Calculated properties

a single Ir adatom at a B step (with a triangular microfacet), with W in every second site of its edge, of Ir(111)
functional: PBEsol
remark: the same calculation in r2SCAN+rVV10 missed its lab check on barriers; the added element's arrangement is assumed
migration barrier on the upper terrace, by hopping: 0.558 eV
ledge diffusion barrier, hopping at the foot of the step: 1.213 eV
energy barrier for an adatom at the upper step edge to hop down to the lower terrace: 0.349 eV
Ehrlich-Schwoebel (ES) barrier, hopping mechanism, as descent saddle minus terrace saddle: -0.941 eV
activation energy for step descent via the exchange mechanism, starting at the upper edge: 0.739 eV
Ehrlich–Schwoebel barrier for exchange (step-descent saddle energy minus terrace saddle energy): -0.550 eV

Co adatom at a close-packed Cu(100) step
functional: RPBE
remark: the same calculation in r2SCAN+rVV10 missed its lab check on barriers
migration barrier on the upper terrace, by hopping: 0.574 eV
ledge diffusion barrier, hopping at the foot of the step: 0.349 eV
energy barrier for an adatom at the upper step edge to hop down to the lower terrace: 0.850 eV
Ehrlich-Schwoebel (ES) barrier, hopping mechanism, as descent saddle minus terrace saddle: 0.331 eV
activation energy for step descent via the exchange mechanism, starting at the upper edge: 0.462 eV
Ehrlich–Schwoebel barrier for exchange (step-descent saddle energy minus terrace saddle energy): -0.057 eV

isolated Rh adatom at an W-alloyed A-type step edge on Rh(111) (W in alternate edge sites)
functional: RPBE
remark: the same calculation in r2SCAN+rVV10 missed its lab check on barriers; the added element's arrangement is assumed
migration barrier on the upper terrace, by hopping: 0.240 eV
ledge diffusion barrier, hopping at the foot of the step: 1.103 eV
energy barrier for an adatom at the upper step edge to hop down to the lower terrace: 0.327 eV
Ehrlich-Schwoebel (ES) barrier, hopping mechanism, as descent saddle minus terrace saddle: -0.753 eV
activation energy for step descent via the exchange mechanism, starting at the upper edge: 0.345 eV
Ehrlich–Schwoebel barrier for exchange (step-descent saddle energy minus terrace saddle energy): -0.735 eV